PET-OMat-S (machine-learned potential) predicts that Cr3STi3 in Cm has a formation energy of -0.1 eV/atom. GGA-PBE predicts that a 2D sheet of BrGe2N has a formation energy of -0.1 eV/atom. PBE+D3(BJ) gives Al3AsGa3P2Sb3 in P31m a formation energy of -0.2 eV/atom. GGA-PBE gives ZnZr2PdIn in Cmmm a formation energy of -0.5 eV/atom. WC predicts that orthorhombic tridymite (O2Si) in C2221 (remark: doubtful: it includes the strain energy of another functional's geometry) has a formation energy of -2.8 eV/atom. When O2Si (α-quartz) is measured, the formation enthalpy is -910.7 kJ/mol (298 K, assessed for consistency with phase equilibria). GGA-PBEsol gives InAl4GaN6 in Cm a formation energy of -1.0 eV/atom. PET-OMAD-S (machine-learned potential) predicts that C6Hf3Si2Ti in P31m has a formation energy of -0.2 eV/atom. GGA-PBEsol gives Ta5Sb3As in Cm a formation energy of -0.3 eV/atom.